| Formula | Symmetry | Theory | Atomic volume [A^3/atom] |
|---|---|---|---|
| monoclinic Cu2GeS3 | Cc | HSEsol | 18.0 |
| tetragonal WAl₂O₆ | #136 | PBE | 9.9 |
| trigonal AlMg₄SbTe₄ | #156 | r²SCAN | 32.8 |
| triclinic Ru₃Sm₂Na₃O₁₂ | #2 | HSE06 | 11.7 |